compound	space group	system	functional	remark	result
PtHg4	Im-3m	r2SCAN structure	PBEsol + Boltzmann transport with a constant mean free path	not checked against measurements	orbital MR (B ⊥ I, Bλ = 100 T nm, three-axis average) 2.4 %; orbital MR (B ⊥ I, Bλ = 1000 T nm, three-axis average) 110 %; longitudinal Lorentz-force magnetoresistance Δρ/ρ0 (three-axis mean, B × mean free path = 100 T nm) 1.4 %; longitudinal Lorentz-force magnetoresistance Δρ/ρ0 (three-axis mean, B × mean free path = 1000 T nm) 25 %
Ru(0001) surface with a monolayer of hydrogen adsorbed at fcc hollow sites	-	C atom (bonded to 3 H and N; one of 8 alike) of intact adsorbed Hf(NMe2)4, adsorbed at an areal density of 0.99/nm²	r2SCAN+rVV10	partly dissociated, with a bond stretched by over 18%; a bond of the surface opens	smallest bonded C–H distance 1.09 angstrom; distance from C to its farthest bonded H neighbor 1.10 angstrom; C–N bond length 1.45 angstrom; height h above the top non-H atom of the adsorbate-free slab 3.8 angstrom
system of two uncharged N atoms in free space	-	lowest-energy state found, with respect to the isolated atoms	scalar-relativistic LDA	not checked against measurements	two-body interaction energy at 0.25 Å separation 756.7 eV; two-body interaction energy at 0.3 Å separation 515.4 eV; two-body interaction energy at 0.35 Å separation 370.5 eV; two-body interaction energy at 0.4 Å separation 270.2 eV; two-body interaction energy at 0.45 Å separation 193.7 eV; two-body interaction energy at 0.5 Å separation 135.5 eV
amorphous multicomponent oxide with In, Ga and Zn cations in a mole ratio of 3:1:2	-	O atom (bonded to 2 In and 1 Ga; 3.89 Å from the defect) at interstitial H (charge -1; as H on metal; nearest metals Zn at 1.8 Å, In at 1.9 Å, Zn at 2.5 Å, In at 2.7 Å and Ga at 3.3 Å)	HSE06 on r2SCAN geometries	such values missed their lab check; a learned potential made the glass; usually not the lowest form at this charge; includes a lasting rearrangement of the glass	¹⁷O quadrupolar coupling constant C_Q -4.92 MHz
wurtzite gallium nitride	P63mc	interstitial silver (Ag_i), lowest-energy configuration for each charge state	r²SCAN	one charge would lose its carrier to a band; not checked against measurements	charge-state transition level (+/2+) referenced to the VBM -0.14 eV; pressure derivative of the (+2/+1) level position above the valence-band maximum -6 meV/GPa; pressure coefficient of the depth of the (+2/+1) charge transition level below the conduction band edge 42 meV/GPa
5-atom Sb cluster adsorbed on Si(111) whose top Si atoms each carry one CH3	-	lowest-energy 2D structure, lying flat	r2SCAN+rVV10	-	shortest intracluster Sb–Sb distance 2.67 angstrom; d_min to surface H 3.38 angstrom; cluster charge by Bader (QTAIM) partitioning -0.23 e; ms of the cluster (Hirshfeld, net) 0.7 μ_B; adhesion energy relative to the free cluster frozen in its supported geometry (positive = bound) 0.78 eV
aluminum	Fm-3m	brittle cleavage along a (111) sheet of Si solutes occupying Al lattice sites, Γ_Si = 3.63 nm⁻² (1 per 4 primitive 2D cells), cell charge q = 0, cleaved between atomic planes spaced by 2.30 Å	r2SCAN+rVV10 on r2SCAN geometries	the same calculation in r2SCAN missed its lab check	E_seg per Si atom (bulk → relaxed cleavage surface, negative values weaken cohesion) -0.15 eV; relaxed (W_sep − W_sep,pure)/W_sep,pure -4.0 %
formation of the CO⁺/Rh(SiH3)⁻ ion pair in electron collisions with free Rh(SiH3)(CO) molecules	-	-	CCSD(T)//ωB97X-D3(BJ)	not checked against measurements; some of this molecule's thresholds have a large triples correction	thermochemical threshold Eth(0 K) 14.69 eV
amorphous AlF3	-	reaction Al(HCOO)* + F* + HCOOH(g) → Al(HCOO)2* + HF(g) at a top Al atom (originally bonded to 5 F), 1.39 nm² supercell	HSE06-D3(BJ)//r2SCAN+rVV10	not checked against measurements; a state may be metastable; one site of one small amorphous model	energy change on ligand uptake 0.35 eV
the aqueous cleavage of the Si-F bond of Si(OSiH3)3-F (a cluster model of fluorinated SiO2) by acid hydrolysis with H3O⁺	-	3 further explicit waters, etchant at 1 mol/L, associative path	ωB97M-V/SMD//B3LYP-D4	this method missed its lab check; the change with temperature is unreliable; probably too high, as the hydronium must stay beside the bond	ΔG‡ at 80 °C (maximum rise in G from the reactants or any prior minimum) 120.8 kJ/mol; log10 of the reaction rate per bond in 1/s from the Eyring equation at 80 °C with 1 M etchant -5.0; ΔG‡ at 160 °C (maximum rise in G from the reactants or any prior minimum) 138.2 kJ/mol; log10 of the reaction rate per bond in 1/s from the Eyring equation at 160 °C with 1 M etchant -3.7
gas-phase ion-pair formation e⁻ + PH2(NHMe) → PH2⁻ + NHMe⁺ (rearranged) + e⁻	-	-	ωB97M-V//ωB97X-D3(BJ)	not checked against measurements	thermochemical threshold Eth(0 K) 7.80 eV
gaseous CF2O	-	10 Pa in N2 diluent (100 Pa)	unimolecular rate theory on CCSD(T)//PBE0-D3(BJ)	the same calculation in ωB97M-V missed its lab check on main-group rates	log10 of an upper bound on the total one-step unimolecular decomposition rate in s⁻¹ at 100 °C -57.0; log10 of an upper bound on the total one-step unimolecular decomposition rate in s⁻¹ at 200 °C -42.3; log10 of an upper bound on the total one-step unimolecular decomposition rate in s⁻¹ at 300 °C -32.8; log10 of an upper bound on the total one-step unimolecular decomposition rate in s⁻¹ at 400 °C -26.2
clean Cu(111) surface	-	reaction Hf(NMe2)4 → Hf(NMe2)3* + NMe2* (Hf(NMe2)4 = tetrakis(dimethylamido)hafnium) at a full inhibitor layer of (dimethylamino)dimethyl(octyl)silane (bound by SiMe2(nOct)(NMe2) → SiC12H28N* + ½ H2; 1.3 per nm²), surface cell area 1.48 nm²	rev-vdW-DF2//r2SCAN+rVV10	not checked against measurements; the inhibitors move aside, over an unknown barrier	reaction energy from the separated reactants to the adsorbed products 0.85 eV
gas-phase dissociative electron attachment e⁻ + W(NtBu)2(NMe2)2 → W(NtBu)2(NMe2) + NMe2⁻	-	-	B2GP-PLYP-D3(BJ)//ωB97X-D3(BJ)	not checked against measurements	thermochemical threshold Eth(0 K) 3.42 eV
dissociative electron capture by gaseous NbCl5 to give NbCl4⁻ and atomic chlorine	-	-	ωB97M-V//ωB97X-D3(BJ)	not checked against measurements	thermochemical threshold Eth(0 K) 0.03 eV
BO_ads → B_ads + O_ads step on Si-terminated TiSi2(111) with the C54 structure	-	-	r2SCAN+rVV10//rev-vdW-DF2	the same calculation in rev-vdW-DF2 missed its lab check; the surface itself rearranges	intrinsic activation energy of the surface step, from the adsorbed reactant 1.07 eV
substitutional I at the Mo site 3.1 Å below the Si-terminated (112) surface of tetragonal MoSi2	-	-	rev-vdW-DF2	metastable, as a structure with a displaced host atom lies over 1 eV lower	signed vertical distance of I above the clean slab's top atoms -2.77 angstrom; off-site relaxation distance of iodine 0.60 angstrom; shortest I–Si distance 2.66 angstrom; shortest I–Mo distance 2.74 angstrom; partial charge on I from Bader analysis -0.26 e; maximum host-atom displacement Δr_max 1.06 angstrom
F-terminated m-ZrO2(-111) (18.0 F nm⁻²)	-	reaction Zr* + 4 F* + 3 Sn(acac)2(g) → Zr vacancy + ZrF(acac)3(g) + 3 SnF(acac)(g) at a top Zr atom (originally bonded to already come out onto the surface, 6.4 Å from its site, and has 6 F), reconstructed surface, 1.33 nm² cell	ωB97M-V//r2SCAN+rVV10	r2SCAN+rVV10 missed its lab check on which materials etch; the surface has many rebuilt forms, and lower ones may exist; the surface is metastable, as it has a lower form	energy of the overall reaction per atom removed 1.68 eV
La2Zn5Sn	Cmcm	crystal structure from r2SCAN, cell edges a, c, b in order of increasing length	r2SCAN + SOC	-	Sharvin conductance per unit area through the (001) plane 0.249 ×10¹⁵ S/m²; Sharvin conductance per unit area through the (100) plane 0.355 ×10¹⁵ S/m²; Sharvin conductance per unit area through the (010) plane 0.193 ×10¹⁵ S/m²; Sharvin conductance per unit area through the (110) plane 0.348 ×10¹⁵ S/m²; Sharvin conductance per unit area through the (101) plane 0.339 ×10¹⁵ S/m²; Sharvin conductance per unit area through the (011) plane 0.241 ×10¹⁵ S/m²
SiO2 (amorphous, 4.1 surface F per nm²)	-	full inhibitor layer of aniline (bound by aniline + F* → C6H6N* + HF), in-plane cell area 1.45 nm², areal density of 3.4 molecules/nm²	r2SCAN+rVV10	one patch of a glass that a learned potential made; the full layer is unfavourable at 200 °C and 100 Pa; the slab has a lower form; this layer may not form	largest pinhole diameter after desorption of the least strongly bound molecule 3.7 angstrom; fractional surface coverage by the molecules' van der Waals spheres 0.80; largest opening diameter 3.6 angstrom; average elevation of the molecules' outermost atoms above the surface 4.0 angstrom
monoclinic gallium oxide	-	substitutional magnesium impurity at the gallium site (Mg_Ga), 4i lattice site, nearest-neighbour shell of 6 O atoms, mean separation 2.00 Å	HSE	a lower state may be missing; a further charge may be stable; not checked against measurements	minimum stable charge state -1 e
monoclinic hafnium oxide	P21/c	substitutional lanthanum impurity at the hafnium site (La_Hf), charge 0, spin 1/2, about C1 symmetry, nucleus: O with 1 O at 2.10 Å and 4 Hf at 2.19 to 2.46 Å, 2.1 Å from the atom with the most spin	DD-PBE0 on HSE06 geometries	-	isotropic ¹⁷O HFCC -72.0 MHz; A_dip(¹⁷O) (A∥ = A_iso + 2A_dip) -73.0 MHz; CQ(¹⁷O) -7.06 MHz; Voronoi atomic spin population ρ 0.448 electrons
rhombohedral lanthanum aluminate	R-3c	substitutional nitrogen impurity at the oxygen site (N_O), lowest-energy configuration for each charge state	r²SCAN	rough, as the host's stress is far from linear; not checked against measurements	pressure derivative of the (0/-1) level position above the valence-band maximum 3 meV/GPa; pressure coefficient of the depth of the (0/-1) charge transition level below the conduction band edge -9 meV/GPa
2H-MoS2	P63/mmc	B on S's site	HSE	-	most positive stable charge state 0.00 e; minimum stable charge state -1 e
LuAl3	Pm-3m	chlorine substituting for aluminum	PBEsol + defect scattering theory	not checked against measurements	Δρ0/c in the dilute limit 22.3 μΩ cm per at.%
clean TiN(100)	-	reaction RuO4 → RuO4* (between the inhibitors) at a full inhibitor layer of benzotriazole (bound by benzotriazole → C6H4N3* + ½ H2; 5.0 per nm²), A = 1.78 nm², P = 10 Pa	transition-state theory on rev-vdW-DF2//r2SCAN+rVV10	not checked against measurements; from a constrained structure, not a true saddle; the adsorbed precursor is ionized, so this holds only at about one per cell; the top may be a constrained point on the way into the layer; with estimated vibrations	common logarithm of the net per-site reaction rate in s⁻¹ at 150 °C, competition from other reactions ignored -30.3; common logarithm of the net per-site reaction rate in s⁻¹ at 250 °C, competition from other reactions ignored -24.4; common logarithm of the net per-site reaction rate in s⁻¹ at 350 °C, competition from other reactions ignored -20.3
gaseous PbI3	-	name: lead triiodide	ωB97X-D3(BJ)	-	charge on the Pb atom from Hirshfeld population analysis (HPA) 0.35 e; Hirshfeld charge per I atom -0.12 e; Hirshfeld spin population on the Pb atom 0.30; Hirshfeld spin population per I atom 0.23
the gas-phase reaction AsMe2(NH2) → AsMe2 + NH2	-	-	a collision-limit estimate on ωB97M(2)//PBE0-D3(BJ)	not checked against measurements	log10 of the upper limit to the high-pressure-limit rate constant (s⁻¹) at 200 °C -14.6; log10 of the upper limit to the high-pressure-limit rate constant (s⁻¹) at 300 °C -9.0; log10 of the upper limit to the high-pressure-limit rate constant (s⁻¹) at 400 °C -5.0
single gas-phase pair of neutral C and V atoms	-	lowest-energy state found, with respect to the isolated atoms	scalar-relativistic MP2	not checked against measurements	two-body interaction energy at 0.35 Å separation 856.1 eV; two-body interaction energy at 0.4 Å separation 616.4 eV; two-body interaction energy at 0.45 Å separation 456.8 eV; two-body interaction energy at 0.5 Å separation 342.1 eV; two-body interaction energy at 0.6 Å separation 188.4 eV; two-body interaction energy at 0.7 Å separation 102.4 eV
amorphous GaZnO_x (Ga/Zn = 2/1)	-	Ga atom (neighbours O at 1.83, 1.88, 2.03 and 2.03 Å; H at 1.72 Å; nearest metal Ga at 2.84 Å; 1.72 Å from the defect) at an O vacancy holding one H (charge 0; as H on metal; the missing O was bonded to 3 Ga; nearest metals Ga at 1.7 Å, Ga at 1.9 Å, Ga at 2.2 Å, Zn at 3.1 Å and Ga at 3.1 Å)	r²SCAN	a learned potential made the glass; this form is never the stable one in HSE06	spin-up minus spin-down s-electron count in the atomic PAW sphere 0.023 electrons; np↑ − np↓ within the atomic PAW sphere 0.036 electrons; on-site d spin population (PAW sphere) 0.009 electrons
gas-phase ligand exchange Pt(MeCp)(CH3)3 + AlH3 → PtH(CH3)3 + AlH2(MeCp)	-	-	PW6B95-D3(BJ)//ωB97X-D3(BJ)	not checked against measurements	TS enthalpy at 298 K relative to separated reactants (singlet pathway, step 1 of 2) -4.9 kJ/mol
an intermediate of the gas-phase ligand exchange TaF5 + TiCl4 → TaClF4 + TiCl3F	-	singlet, with both the old and the new bonds	PBE0-D3(BJ)//ωB97X-D3(BJ)	not checked against measurements	H − H(separated reactants) at 298 K -39.9 kJ/mol